Calculated properties

## Cd2Zn3S5 [Cm], Hg substituting for Cd (site 2 of 2), 1 in 6
DFT-HSE06 results
theoretical widest DOS gap near the Fermi level E_F: 2.473 eV
theoretical HOMO-LUMO gap: 2.473 eV